Relaxed structures from a DFT study of an As dangling bond (backed by one Al, one Ga and one In) near the interface of Al2O3 on As-terminated In0.5Ga0.5As(001)

They can include metastable forms and reference structures, such as a clean host or a free molecule. Learned potentials proposed many of the starting structures, and made any amorphous part.

A reaction's end (Al58As56FGa24H5In24O81), relaxed in HSE06:
249
Lattice="11.849 0 0 0 11.7451 0 -0.5169 -0.4714 31.2563" pbc="T T T"
As 0.925 0.732 0.229
As 7.957 2.074 0.237
As 4.159 4.721 0.208
As 8.123 7.75 0.273
As 10.663 4.84 0.4
H 5.261 5.752 0.395
As 0.671 6.506 0.493
As 3.465 9.342 0.644
As 9.605 9.696 0.646
In 11.816 2.763 1.56
In 5.798 8.732 1.553
Ga 2.661 11.476 1.599
Ga 8.533 0.009 1.745
In 5.729 2.945 1.678
Ga 2.634 5.727 1.894
Ga 9.016 5.939 1.859
In 11.703 8.616 1.878
As 4.123 1.31 3.007
As 10.1 1.393 3.103
As 7.394 4.417 3.103
As 4.203 7.199 3.174
As 7.26 10.18 3.204
As 1.425 4.125 3.288
As 1.403 10.139 3.296
As 10.154 7.29 3.507
Ga 8.705 2.839 4.571
In 5.671 11.674 4.636
Ga 2.861 2.732 4.668
In 5.731 5.727 4.683
Ga 2.822 8.648 4.667
In 11.603 11.628 4.66
In 11.735 5.653 4.771
Ga 8.666 8.758 4.76
As 1.433 1.302 6.119
As 7.333 1.373 6.071
As 4.146 10.161 6.136
As 4.19 4.212 6.153
As 10.043 4.238 6.152
As 1.467 7.194 6.159
As 7.298 7.234 6.155
As 10.06 10.189 6.193
Ga 8.687 -0.075 7.588
In 5.782 2.784 7.639
In 11.693 2.787 7.589
Ga 2.813 5.71 7.591
Ga 8.692 5.762 7.595
In 5.737 8.714 7.636
In 11.687 8.669 7.607
Ga 2.778 11.597 7.618
As 4.165 1.314 9.091
As 10.084 1.337 9.056
As 1.423 4.278 9.056
As 7.344 4.3 9.09
As 4.154 7.187 9.056
As 10.066 7.218 9.074
As 1.423 10.135 9.093
As 7.347 10.201 9.072
In 11.673 -0.124 10.54
Ga 2.797 2.818 10.518
Ga 8.741 2.822 10.506
In 11.646 5.717 10.529
Ga 2.791 8.628 10.531
Ga 8.716 8.735 10.536
In 5.773 -0.119 10.596
In 5.722 5.751 10.564
As 1.398 1.396 11.978
As 7.383 1.413 12.015
As 10.101 4.212 12.023
As 4.149 4.253 12.041
As 1.383 7.178 11.989
As 7.321 7.26 11.976
As 4.205 10.062 11.98
As 10.101 10.18 12.04
Ga 2.813 -0.141 13.284
Ga 8.68 5.736 13.345
Ga 8.781 -0.004 13.485
In 5.818 2.86 13.541
Ga 2.697 5.683 13.467
In -0.156 8.671 13.492
In -0.151 2.799 13.591
In 5.779 8.661 13.584
As 4.167 1.261 14.773
As 10.02 7.118 14.828
As 1.447 10.272 14.802
As 4.033 7.14 14.908
As 7.455 10.261 14.9
As 7.317 4.495 14.999
As 1.413 4.249 15.121
As 10.136 1.377 15.157
Ga 2.893 8.89 16.248
In 5.653 -0.195 16.338
Ga 8.823 8.709 16.289
Ga 2.801 2.525 16.398
Ga 8.746 3.083 16.414
In 11.574 5.796 16.464
In -0.068 -0.228 16.611
In 5.514 5.748 16.563
As 0.814 7.978 17.456
As 6.592 7.955 17.536
H 8.559 0.78 17.612
As 7.236 1.619 17.709
As 4.575 3.542 17.732
As 2.146 0.575 17.776
As 4.712 9.613 17.843
As 10.702 9.419 17.875
H 8.244 11.346 18.018
As 10.021 4.558 18.244
F 7.943 10.489 18.388
H 1.139 7.679 18.904
Al 3.026 3.932 19.455
O 9.69 -0.198 19.75
O 1.427 4.66 19.759
Al -0.151 3.765 19.876
O 6.877 5.89 19.857
O 0.018 1.988 19.962
Al 8.637 5.724 19.987
Al 6.886 7.826 19.963
Al 1.573 1.049 20.074
Al 7.468 1.779 20.179
Al 8.345 10.638 20.349
O 4.515 0.315 20.387
O 8.776 7.488 20.4
O 6.896 9.537 20.401
Al 10.422 1.099 20.514
O 9.133 2.371 20.513
O 2.765 2.476 20.631
O 3.823 5.136 20.581
O 6.071 2.775 20.734
Al 5.645 10.801 20.695
O 7.153 0.16 20.813
Al 4.487 1.923 20.824
Al 5.469 5.719 20.899
Al 2.135 5.828 21.056
O 5.414 7.47 21.117
O 1.112 -0.119 21.274
O 2.626 7.508 21.42
O 11.154 3.864 21.604
O 8.745 4.961 21.612
O 0.394 6.373 21.606
Al 9.82 8.27 21.665
O -0.314 8.873 21.846
O 9.153 9.917 21.802
Al 9.337 3.327 22.028
Al 4.127 8.303 22.035
O 4.7 10.021 22.057
O 10.485 0.8 22.291
O 6.241 5.107 22.425
Al 1.072 7.843 22.391
Al 0.635 10.391 22.355
O 4.399 2.652 22.532
Al 6.177 3.312 22.48
O 1.99 4.763 22.522
O 7.795 2.541 22.647
Al 0.19 4.987 22.648
Al 2.717 3.214 22.803
Al 7.919 5.89 22.928
O 9.252 7.173 22.982
O 1.915 9.393 23.035
Al 9.718 10.908 23.143
O 1.245 2.428 23.334
Al 11.413 1.871 23.354
Al 4.772 10.968 23.601
O 5.883 0.746 23.736
O 10.102 3.023 23.689
O 4.084 7.71 23.74
O 11.381 10.746 23.787
O 8.459 0.023 24.003
Al 7.464 1.48 24.024
O 3.534 0.509 24.143
O 1.225 7.296 24.093
O 6.123 3.139 24.328
O -0.401 5.173 24.335
O 7.072 7.032 24.25
O 8.312 4.854 24.392
O 6.117 10.014 24.385
Al 4.636 1.929 24.454
O 9.03 9.428 24.495
O 3.223 3.291 24.643
Al 8.793 7.714 24.622
Al 2.565 8.567 24.566
Al 5.376 7.174 24.799
Al 9.954 4.306 24.916
O 3.752 9.959 24.867
Al 7.711 10.44 24.946
O -0.037 1.391 25.02
Al 6.671 4.637 25.104
Al 1.521 2.369 25.236
O 5.096 5.468 25.274
Al 0.81 6.1 25.334
Al -0.152 -0.302 25.378
Al 3.011 -0.311 25.688
O 7.898 1.659 25.811
Al 3.587 4.608 25.83
O 1.336 10.729 25.927
O 2.462 5.892 25.955
O 9.576 6.973 25.951
Al 5.32 9.84 26.003
O 2.458 1.284 26.304
O 4.941 1.964 26.272
O 0.985 3.661 26.26
O 5.324 8.082 26.328
O 2.214 8.426 26.321
O 10.317 0.034 26.482
O 9.855 3.452 26.456
Al 9.526 1.662 26.604
O 7.116 10.242 26.59
Al 6.557 2.335 26.76
O 6.816 4.098 26.752
O 0.29 6.702 26.924
O 4.414 11.099 26.886
Al 10.574 7.545 27.251
O 11.139 9.241 27.272
Al 1.128 9.544 27.342
Al 3.501 2.024 27.55
O 3.509 3.844 27.465
Al 2.142 6.977 27.485
Al 1.11 3.644 27.994
Al 10.63 10.82 27.988
Al 5.204 7.608 28.061
Al 9.691 3.699 28.31
O 3.831 6.517 28.256
Al 7.698 10.007 28.251
O 9.381 1.923 28.372
O 6.904 2.014 28.422
Al 6.757 4.84 28.352
O 6.586 6.574 28.442
O 8.407 8.452 28.373
O 0.47 11.113 28.378
O 1.86 2.119 28.633
Al 4.756 11.208 28.648
O 11.354 4.092 28.686
O 1.683 5.279 28.713
O 1.778 8.442 28.661
O 9.053 11.105 28.716
O 8.462 4.903 28.765
O 10.334 6.746 28.838
O 4.706 9.148 28.791
O 4.461 1.326 28.907
Al 3.615 4.882 28.983
O 6.553 11.16 29.007
Al 8.438 6.853 29.107
Al 7.999 0.794 29.2
O 5.429 4.085 29.218
O 2.983 11.031 29.193
Al -0.091 5.723 29.344
Al 1.555 0.445 29.355
Al 3.061 9.27 29.589
Al 5.679 2.345 29.696
H 9.499 9.434 30.472

A reaction's end (Al58As56FGa24H5In24O81), relaxed in HSE06:
249
Lattice="11.849 0 0 0 11.7451 0 -0.5169 -0.4714 31.2563" pbc="T T T"
As 0.893 0.687 0.214
As 8.004 2.031 0.185
As 4.205 4.758 0.253
As 8.134 7.764 0.25
H 5.31 5.788 0.427
As 10.703 4.891 0.453
As 0.715 6.55 0.556
As 3.445 9.317 0.638
As 9.624 9.7 0.625
In -0.014 2.757 1.539
In 5.799 8.752 1.53
In 5.774 2.941 1.644
Ga 2.662 11.468 1.577
Ga 8.555 0.014 1.716
Ga 2.673 5.748 1.928
Ga 9.024 5.97 1.872
In 11.708 8.654 1.899
As 4.143 1.317 2.976
As 10.115 1.4 3.094
As 7.416 4.419 3.092
As 4.23 7.228 3.194
As 7.275 10.193 3.184
As 1.446 4.123 3.281
As 1.424 10.159 3.308
As 10.161 7.318 3.518
In 5.684 -0.058 4.614
Ga 8.725 2.849 4.561
Ga 2.887 2.735 4.651
In 5.758 5.734 4.672
Ga 2.84 8.667 4.677
In 11.619 11.649 4.655
In 11.752 5.662 4.75
Ga 8.673 8.784 4.759
As 1.456 1.314 6.112
As 7.342 1.39 6.063
As 4.211 4.221 6.14
As 10.059 4.254 6.142
As 7.316 7.247 6.149
As 4.165 10.184 6.135
As 1.477 7.204 6.154
As 10.074 10.211 6.189
Ga 8.701 -0.052 7.576
In 5.797 2.803 7.638
In 11.712 2.801 7.567
Ga 2.834 5.72 7.572
Ga 8.713 5.781 7.585
In 5.751 8.726 7.622
In 11.699 8.686 7.598
Ga 2.793 11.613 7.614
As 10.103 1.362 9.044
As 1.443 4.288 9.035
As 4.171 7.199 9.043
As 4.169 1.337 9.09
As 7.365 4.324 9.088
As 10.082 7.235 9.072
As 1.435 10.153 9.092
As 7.364 10.215 9.053
In -0.168 -0.099 10.533
Ga 2.791 2.831 10.517
Ga 8.771 2.85 10.496
In -0.173 5.727 10.502
Ga 2.807 8.636 10.514
Ga 8.727 8.757 10.524
In 5.791 -0.102 10.565
In 5.746 5.781 10.559
As 4.225 10.078 11.949
As 1.376 1.431 12
As 7.405 1.431 11.98
As 10.142 4.241 12.021
As 4.157 4.275 12.018
As 1.399 7.184 11.975
As 7.335 7.296 11.985
As 10.107 10.202 12.031
Ga 2.811 -0.138 13.234
Ga 8.741 5.789 13.324
Ga 8.781 0.021 13.467
In 5.823 2.869 13.486
Ga 2.715 5.692 13.452
In -0.163 8.663 13.462
In 5.8 8.724 13.59
In -0.172 2.829 13.657
As 4.227 1.212 14.701
As 1.474 10.241 14.739
As 7.392 4.465 14.915
As 4.044 7.168 14.882
As 10.016 7.179 14.861
As 7.472 10.327 14.927
As 10.065 1.382 15.195
As 1.451 4.29 15.156
Ga 2.909 8.906 16.245
Ga 2.855 2.463 16.28
Ga 8.845 8.822 16.341
In 5.692 -0.151 16.4
In 5.73 5.876 16.386
In -0.048 -0.24 16.489
Ga 8.599 3.027 16.512
In 11.561 5.837 16.49
As 0.818 8.029 17.472
As 6.66 8.028 17.543
As 4.702 3.641 17.551
As 2.155 0.564 17.667
As 6.636 2.009 17.77
As 4.723 9.623 17.832
As 10.718 9.505 17.893
As 10.006 4.566 18.243
H 10.1 1.321 18.308
H 9.764 0.654 18.429
F 8.419 10.846 18.643
H 1.161 7.736 18.917
Al 3.122 3.886 19.442
O 1.52 4.667 19.682
O 6.873 5.844 19.812
Al 1.556 1.071 19.936
O 0.031 2.073 19.852
Al -0.094 3.856 19.852
Al 8.627 5.675 20.026
Al 6.911 7.8 19.969
Al 7.325 1.8 20.179
O 6.849 9.531 20.288
Al 8.332 10.582 20.344
O 4.493 0.267 20.435
O 2.808 2.4 20.402
O 9.001 2.4 20.412
Al 10.425 1.314 20.501
O 3.857 5.114 20.54
O 8.736 7.437 20.471
O 9.903 -0.304 20.705
Al 5.658 10.784 20.691
O 7.155 0.157 20.804
O 5.938 2.733 20.836
Al 5.494 5.684 20.883
Al 4.386 1.833 20.989
Al 2.173 5.81 21.037
O 1.066 -0.078 21.133
O 5.452 7.435 21.109
O 2.665 7.501 21.391
O 0.438 6.389 21.544
O 11.186 3.916 21.568
O 8.705 4.891 21.625
Al 9.736 8.248 21.791
O 11.477 8.871 21.821
Al 4.173 8.279 22.017
O 8.889 9.761 21.963
Al 9.347 3.255 22.082
O 4.736 9.989 22.055
Al 0.6 10.428 22.215
O 10.382 1.427 22.322
Al 1.078 7.886 22.312
O 6.202 5.074 22.415
Al 6.138 3.284 22.55
O 1.966 4.744 22.509
Al 9.724 11.283 22.55
O 4.243 2.648 22.607
Al 0.152 5.062 22.643
O 7.779 2.515 22.686
Al 7.862 5.835 22.926
O 1.882 9.459 22.939
Al 2.676 3.304 23.111
O 9.258 7.056 23.056
O 11.28 11.012 23.479
Al 11.325 2.201 23.555
O 1.219 2.44 23.578
Al 4.803 10.962 23.588
O 5.883 0.768 23.68
O 4.075 7.709 23.721
O 10.078 3.394 23.789
O 8.536 -0.103 23.854
Al 7.525 1.338 23.972
O 1.266 7.369 24.024
O 3.549 0.506 24.165
O 7.011 7.046 24.224
O 6.014 3.172 24.351
O 8.184 4.903 24.441
O -0.305 5.278 24.351
O 6.168 10.034 24.361
Al 4.638 1.911 24.508
Al 2.561 8.628 24.488
Al 8.744 7.497 24.72
O 3.229 3.311 24.813
Al 5.349 7.19 24.813
O 3.767 9.96 24.817
O 9.058 9.131 24.948
Al 7.842 10.305 24.891
Al 9.901 4.69 25.088
Al -0.31 -0.319 25.188
O -0.321 1.496 25.186
Al 6.6 4.617 25.158
Al 0.853 6.229 25.294
Al 1.43 2.327 25.43
O 5.072 5.504 25.362
Al 2.977 -0.352 25.658
O 7.976 1.644 25.706
O 1.216 10.732 25.744
O 9.654 6.527 25.915
Al 3.595 4.634 25.955
O 2.448 5.899 25.975
Al 5.382 9.866 25.982
O 4.975 1.883 26.304
O 5.322 8.106 26.339
O 2.197 8.461 26.253
O 10.226 -0.104 26.382
O 2.436 1.215 26.361
Al 9.689 1.688 26.441
O 0.95 3.605 26.431
O 9.834 3.546 26.468
O 7.125 10.29 26.55
Al 6.628 2.26 26.709
O 6.787 4.035 26.781
O 0.309 6.731 26.902
O 4.374 11.035 26.884
Al 10.538 7.451 27.243
O 11.118 9.151 27.241
Al 1.077 9.536 27.255
O 3.541 3.807 27.54
Al 2.126 7.023 27.458
Al 3.531 1.975 27.586
Al 10.619 10.756 27.882
Al 1.071 3.57 28.141
Al 5.178 7.577 28.058
O 9.448 1.842 28.249
O 8.463 8.328 28.203
Al 7.738 9.923 28.167
Al 9.674 3.644 28.275
O 3.787 6.489 28.252
O 0.468 11.077 28.285
O 6.959 1.921 28.371
Al 6.736 4.784 28.377
O 6.553 6.525 28.449
O 1.768 8.455 28.603
Al 4.773 11.133 28.643
O 1.887 2.058 28.698
O 9.087 10.997 28.7
O 11.309 4.006 28.803
O 8.444 4.848 28.789
O 1.65 5.189 28.825
O 10.34 6.663 28.842
O 4.685 9.102 28.818
O 4.504 1.252 28.918
Al 3.558 4.865 29.037
O 6.584 11.052 28.98
Al 8.066 0.71 29.115
Al 8.438 6.785 29.093
O 2.98 11.002 29.202
Al 1.539 0.374 29.336
O 5.462 4 29.276
Al -0.129 5.638 29.449
Al 3.032 9.247 29.574
Al 5.751 2.26 29.655
H 9.533 9.436 30.455

A reaction's end (Al58As56FGa24H5In24O81), relaxed in r2SCAN:
249
Lattice="11.849 0 0 0 11.7451 0 -0.5169 -0.4714 31.2563" pbc="T T T"
As 0.926 0.732 0.229
As 7.95 2.067 0.239
As 4.141 4.714 0.213
As 8.123 7.745 0.262
As 10.66 4.846 0.41
H 5.25 5.738 0.397
As 0.683 6.513 0.502
As 3.474 9.356 0.642
As 9.61 9.704 0.64
In 11.814 2.762 1.565
In 5.801 8.726 1.558
Ga 2.656 11.474 1.606
Ga 8.534 0.009 1.748
In 5.732 2.946 1.687
Ga 2.633 5.723 1.91
Ga 9.015 5.947 1.865
In 11.702 8.621 1.889
As 4.116 1.31 3.011
As 10.095 1.394 3.11
As 7.399 4.425 3.111
As 4.198 7.198 3.186
As 7.265 10.18 3.211
As 1.429 4.12 3.3
As 1.407 10.142 3.308
As 10.148 7.294 3.517
In 5.671 -0.069 4.639
Ga 8.704 2.842 4.574
Ga 2.864 2.732 4.675
In 5.732 5.728 4.694
Ga 2.824 8.65 4.676
In 11.602 11.633 4.67
In 11.734 5.654 4.777
Ga 8.667 8.762 4.769
As 1.44 1.303 6.127
As 7.338 1.376 6.075
As 4.144 10.163 6.142
As 4.187 4.211 6.161
As 10.038 4.239 6.157
As 1.472 7.194 6.163
As 7.303 7.238 6.162
As 10.056 10.191 6.201
Ga 8.687 -0.071 7.591
In 5.784 2.784 7.646
In 11.695 2.789 7.594
Ga 2.814 5.712 7.594
Ga 8.692 5.764 7.599
In 5.738 8.717 7.644
In 11.688 8.669 7.612
Ga 2.78 11.597 7.622
As 4.162 1.314 9.095
As 10.081 1.339 9.058
As 1.429 4.28 9.059
As 7.35 4.302 9.094
As 4.151 7.186 9.059
As 10.062 7.218 9.077
As 1.43 10.136 9.096
As 7.352 10.206 9.076
In 11.673 -0.123 10.541
Ga 2.797 2.817 10.518
Ga 8.744 2.824 10.507
In 11.645 5.716 10.532
Ga 2.792 8.626 10.532
Ga 8.716 8.737 10.536
In 5.772 -0.119 10.602
In 5.723 5.752 10.569
As 1.403 1.396 11.978
As 7.39 1.416 12.015
As 10.099 4.21 12.025
As 4.145 4.251 12.041
As 1.386 7.178 11.988
As 7.328 7.262 11.978
As 4.2 10.059 11.982
As 10.097 10.181 12.039
Ga 2.809 -0.146 13.284
Ga 8.685 5.739 13.344
Ga 8.782 -0.003 13.484
In 5.819 2.861 13.541
Ga 2.696 5.681 13.464
In -0.157 8.67 13.491
In -0.149 2.796 13.593
In 5.782 8.662 13.588
As 4.167 1.253 14.764
As 10.019 7.118 14.829
As 1.445 10.272 14.804
As 4.028 7.136 14.902
As 7.467 10.264 14.902
As 7.325 4.497 14.994
As 1.422 4.245 15.12
As 10.132 1.373 15.157
Ga 2.893 8.885 16.243
In 5.653 -0.201 16.34
Ga 8.824 8.707 16.297
Ga 2.809 2.516 16.39
Ga 8.742 3.078 16.407
In -0.272 5.79 16.462
In -0.079 -0.236 16.624
In 5.519 5.749 16.559
As 0.828 7.965 17.469
As 6.602 7.951 17.538
H 8.541 0.769 17.621
As 7.223 1.629 17.708
As 4.57 3.548 17.724
As 2.138 0.582 17.774
As 4.701 9.608 17.848
As 10.7 9.403 17.897
H 8.25 11.372 18.008
As 10.014 4.558 18.239
F 7.94 10.5 18.386
H 1.156 7.665 18.918
Al 3.023 3.936 19.442
O 9.706 -0.203 19.74
O 1.422 4.667 19.747
O 6.874 5.882 19.848
Al -0.156 3.773 19.865
O 0.019 1.996 19.954
Al 8.635 5.718 19.979
Al 6.889 7.824 19.961
Al 1.576 1.061 20.067
Al 7.462 1.788 20.176
Al 8.351 10.635 20.33
O 4.519 0.32 20.382
O 8.774 7.484 20.396
O 6.896 9.536 20.394
Al 10.424 1.104 20.503
O 9.131 2.372 20.505
O 2.761 2.481 20.611
O 3.817 5.138 20.573
O 6.064 2.785 20.729
Al 5.65 10.804 20.692
O 7.162 0.163 20.808
Al 4.48 1.929 20.822
Al 5.465 5.717 20.892
Al 2.129 5.834 21.043
O 5.415 7.471 21.11
O 1.128 -0.105 21.274
O 2.624 7.513 21.413
O 11.148 3.869 21.596
O 8.739 4.962 21.609
O 0.382 6.385 21.594
Al 9.831 8.269 21.654
O -0.305 8.889 21.834
O 9.152 9.913 21.793
Al 9.334 3.329 22.024
Al 4.129 8.304 22.028
O 4.701 10.021 22.051
O 10.484 0.804 22.282
O 6.234 5.115 22.424
Al 1.072 7.852 22.386
Al 0.65 10.401 22.352
O 4.388 2.659 22.53
Al 6.171 3.32 22.477
O 1.979 4.771 22.517
O 7.791 2.544 22.64
Al 0.175 5 22.639
Al 2.709 3.226 22.818
Al 7.917 5.902 22.923
O 9.276 7.169 22.979
O 1.925 9.399 23.035
Al 9.725 10.915 23.125
O 1.24 2.424 23.341
Al 11.405 1.872 23.36
Al 4.774 10.969 23.594
O 5.881 0.747 23.721
O 10.094 3.026 23.69
O 4.086 7.706 23.735
O 11.387 10.752 23.777
O 8.464 0.024 23.99
Al 7.465 1.478 24.015
O 3.527 0.511 24.139
O 1.223 7.301 24.09
O 7.081 7.06 24.227
O 6.116 3.139 24.325
O 11.442 5.177 24.328
Al 4.633 1.93 24.45
O 8.302 4.859 24.389
O 6.128 10.018 24.377
O 9.053 9.43 24.5
O 3.22 3.296 24.649
Al 8.808 7.716 24.617
Al 2.571 8.567 24.566
Al 5.388 7.181 24.791
Al 9.948 4.317 24.918
O 3.759 9.959 24.864
Al 7.726 10.44 24.944
O -0.058 1.395 25.034
Al 6.673 4.624 25.113
Al 1.507 2.369 25.245
O 5.11 5.475 25.278
Al 0.81 6.095 25.327
Al -0.16 -0.31 25.376
Al 3.009 -0.313 25.686
O 7.898 1.654 25.806
Al 3.6 4.615 25.831
O 2.464 5.89 25.949
O 9.574 6.949 25.948
O 1.333 10.725 25.921
Al 5.328 9.845 25.997
O 2.45 1.283 26.307
O 4.941 1.955 26.271
O 0.968 3.665 26.266
O 5.332 8.086 26.324
O 2.228 8.425 26.326
O 10.3 0.012 26.476
O 9.851 3.455 26.455
Al 9.534 1.656 26.592
O 7.124 10.25 26.589
Al 6.559 2.316 26.768
O 6.817 4.082 26.759
O 0.29 6.7 26.915
O 4.415 11.1 26.887
Al 10.574 7.536 27.248
O 11.14 9.233 27.266
Al 1.13 9.541 27.341
O 3.514 3.843 27.465
Al 2.139 6.969 27.487
Al 3.501 2.022 27.552
Al 1.098 3.643 28
Al 10.624 10.809 27.987
Al 5.206 7.607 28.055
Al 9.69 3.692 28.306
O 3.834 6.513 28.251
Al 7.699 10.001 28.253
O 9.386 1.912 28.366
O 6.904 2.005 28.431
Al 6.756 4.833 28.355
O 6.589 6.569 28.434
O 8.415 8.443 28.357
O 0.465 11.115 28.372
O 1.855 2.121 28.636
O 11.348 4.088 28.701
O 1.68 5.282 28.711
O 1.768 8.433 28.667
O 9.054 11.095 28.729
Al 4.753 11.201 28.653
O 8.463 4.896 28.77
O 10.338 6.741 28.841
O 4.7 9.145 28.79
O 4.459 1.322 28.912
Al 3.618 4.88 28.988
O 6.551 11.151 29.011
Al 8.44 6.845 29.103
Al 8.005 0.787 29.207
O 5.427 4.082 29.224
O 2.973 11.026 29.186
Al 1.549 0.444 29.353
Al -0.092 5.72 29.36
Al 3.054 9.264 29.588
Al 5.677 2.34 29.707
H 9.52 9.43 30.467

A reaction's end (Al58As56FGa24H5In24O81), relaxed in r2SCAN:
249
Lattice="11.849 0 0 0 11.7451 0 -0.5169 -0.4714 31.2563" pbc="T T T"
As 0.897 0.691 0.214
As 8.001 2.032 0.185
As 8.136 7.763 0.239
As 4.184 4.75 0.255
H 5.294 5.775 0.423
As 10.696 4.894 0.454
As 0.723 6.554 0.556
As 3.457 9.335 0.637
As 9.632 9.711 0.618
In -0.015 2.76 1.541
In 5.805 8.75 1.535
Ga 2.659 11.471 1.583
Ga 8.558 0.018 1.718
In 5.779 2.946 1.652
Ga 2.67 5.747 1.939
Ga 9.027 5.979 1.875
In 11.711 8.658 1.904
As 4.14 1.32 2.98
As 10.114 1.403 3.099
As 7.425 4.429 3.099
As 4.228 7.228 3.202
As 7.283 10.195 3.191
As 1.452 4.12 3.291
As 1.43 10.162 3.318
As 10.159 7.324 3.525
In 5.688 -0.052 4.617
Ga 8.729 2.855 4.564
Ga 2.895 2.738 4.657
In 5.762 5.737 4.681
Ga 2.846 8.671 4.683
In 11.622 11.655 4.663
In 11.755 5.665 4.756
Ga 8.678 8.79 4.765
As 1.468 1.317 6.117
As 7.351 1.394 6.067
As 4.214 4.221 6.148
As 10.059 4.256 6.147
As 4.168 10.187 6.139
As 1.488 7.207 6.158
As 7.325 7.252 6.155
As 10.075 10.214 6.196
Ga 8.707 -0.047 7.579
In 5.804 2.804 7.646
In 11.719 2.804 7.571
Ga 2.841 5.722 7.575
Ga 8.717 5.784 7.588
In 5.758 8.73 7.628
In 11.706 8.689 7.603
Ga 2.8 11.614 7.617
As 10.105 1.364 9.046
As 1.455 4.29 9.037
As 4.173 7.199 9.046
As 4.171 1.336 9.095
As 7.377 4.327 9.092
As 10.084 7.236 9.074
As 1.448 10.155 9.095
As 7.375 10.22 9.057
In -0.161 -0.098 10.535
Ga 2.797 2.831 10.518
Ga 8.78 2.853 10.498
In -0.168 5.727 10.503
Ga 2.813 8.635 10.516
Ga 8.733 8.76 10.525
In 5.797 -0.102 10.571
In 5.753 5.782 10.564
As 1.387 1.432 12.002
As 7.416 1.434 11.98
As 10.146 4.241 12.024
As 4.157 4.274 12.019
As 1.408 7.184 11.975
As 7.347 7.3 11.987
As 4.225 10.076 11.951
As 10.11 10.203 12.03
Ga 2.814 -0.141 13.236
Ga 8.75 5.791 13.325
Ga 8.788 0.023 13.464
In 5.827 2.868 13.487
Ga 2.719 5.692 13.451
In -0.16 8.661 13.461
In 5.806 8.724 13.595
In -0.167 2.827 13.663
As 4.23 1.204 14.697
As 1.478 10.24 14.74
As 7.4 4.47 14.91
As 4.04 7.165 14.882
As 10.018 7.179 14.862
As 7.489 10.329 14.927
As 10.063 1.38 15.196
As 1.464 4.289 15.159
Ga 2.912 8.904 16.246
Ga 2.865 2.457 16.278
Ga 8.851 8.82 16.348
In 5.702 -0.155 16.405
In 5.732 5.873 16.387
In -0.054 -0.246 16.497
Ga 8.597 3.029 16.505
In 11.568 5.836 16.493
As 4.692 3.643 17.55
As 0.831 8.025 17.491
As 6.671 8.024 17.544
As 2.146 0.577 17.67
As 6.649 2.005 17.767
As 4.718 9.622 17.84
As 10.714 9.498 17.916
As 9.996 4.572 18.237
H 10.09 1.312 18.302
H 9.747 0.651 18.425
F 8.399 10.853 18.627
H 1.175 7.733 18.937
Al 3.111 3.893 19.43
O 1.507 4.674 19.673
O 0.025 2.078 19.844
Al -0.108 3.863 19.841
O 6.866 5.836 19.804
Al 1.552 1.082 19.935
Al 8.621 5.67 20.019
Al 6.908 7.798 19.968
Al 7.32 1.803 20.173
O 6.845 9.529 20.284
Al 8.327 10.58 20.334
O 4.486 0.272 20.423
O 2.798 2.41 20.398
O 8.997 2.401 20.404
Al 10.418 1.311 20.484
O 3.846 5.114 20.537
O 8.731 7.434 20.469
O 9.902 -0.312 20.687
Al 5.65 10.785 20.684
O 7.152 0.159 20.803
O 5.93 2.741 20.828
Al 5.485 5.681 20.879
Al 4.377 1.839 20.982
Al 2.161 5.814 21.032
O 1.072 -0.066 21.136
O 5.447 7.435 21.103
O 2.657 7.503 21.389
O 0.423 6.397 21.541
O 11.17 3.921 21.558
O 8.695 4.891 21.622
Al 9.741 8.247 21.784
O 11.479 8.883 21.815
Al 4.168 8.278 22.013
O 8.884 9.757 21.961
O 4.729 9.99 22.049
Al 9.342 3.255 22.076
Al 0.61 10.435 22.218
O 10.379 1.421 22.309
Al 1.072 7.891 22.314
O 6.192 5.08 22.415
Al 6.13 3.29 22.545
O 1.95 4.742 22.505
Al 9.724 11.282 22.538
O 4.234 2.648 22.604
Al 0.133 5.067 22.637
O 7.771 2.516 22.678
Al 7.858 5.844 22.922
O 1.887 9.463 22.946
Al 2.662 3.3 23.108
O 9.277 7.052 23.054
O 11.281 11.015 23.475
Al 11.313 2.185 23.558
O 1.208 2.424 23.58
Al 4.802 10.959 23.583
O 5.879 0.764 23.675
O 4.072 7.703 23.719
O 8.541 -0.098 23.846
O 10.067 3.382 23.789
Al 7.523 1.338 23.966
O 1.258 7.372 24.027
O 3.539 0.504 24.162
O 7.019 7.069 24.202
O 6.005 3.169 24.346
O -0.318 5.276 24.347
O 8.174 4.901 24.435
O 6.176 10.032 24.352
Al 4.631 1.909 24.503
Al 2.562 8.623 24.498
Al 8.753 7.509 24.713
O 3.221 3.307 24.813
Al 5.358 7.194 24.805
O 3.772 9.956 24.818
O 9.081 9.144 24.943
Al 7.852 10.311 24.887
Al 9.891 4.688 25.087
Al -0.322 -0.338 25.191
O -0.344 1.489 25.2
Al 6.6 4.603 25.162
Al 0.844 6.222 25.293
Al 1.419 2.322 25.434
O 5.081 5.507 25.361
Al 2.972 -0.358 25.658
O 7.977 1.642 25.703
O 1.213 10.72 25.74
Al 3.601 4.635 25.948
O 9.639 6.526 25.916
O 2.442 5.89 25.971
Al 5.388 9.87 25.977
O 4.974 1.876 26.303
O 5.335 8.108 26.334
O 2.21 8.45 26.268
O 10.207 -0.127 26.38
O 2.427 1.209 26.367
Al 9.701 1.681 26.431
O 0.931 3.605 26.429
O 9.831 3.548 26.469
O 7.133 10.301 26.547
Al 6.629 2.244 26.715
O 6.786 4.021 26.784
O 0.295 6.725 26.899
O 4.376 11.035 26.885
Al 10.524 7.453 27.243
O 11.121 9.147 27.243
Al 1.081 9.526 27.26
O 3.54 3.804 27.535
Al 2.115 6.994 27.477
Al 3.531 1.972 27.586
Al 10.618 10.751 27.886
Al 1.068 3.579 28.14
Al 5.184 7.577 28.051
O 9.458 1.832 28.247
O 3.801 6.482 28.247
O 8.472 8.323 28.182
Al 7.741 9.921 28.165
Al 9.679 3.638 28.275
O 0.467 11.082 28.282
O 6.961 1.916 28.38
Al 6.74 4.779 28.376
O 6.561 6.523 28.443
O 1.756 8.439 28.619
Al 4.771 11.127 28.647
O 1.886 2.066 28.701
O 9.089 10.99 28.713
O 11.312 4.011 28.812
O 8.447 4.839 28.794
O 1.652 5.217 28.8
O 10.337 6.665 28.847
O 4.681 9.099 28.815
O 4.503 1.25 28.922
Al 3.581 4.86 29.037
O 6.583 11.045 28.983
Al 8.076 0.709 29.123
Al 8.438 6.782 29.088
O 2.972 10.997 29.195
Al 1.535 0.378 29.334
O 5.457 4.001 29.275
Al -0.128 5.649 29.45
Al 3.026 9.241 29.574
Al 5.75 2.256 29.665
H 9.556 9.434 30.45
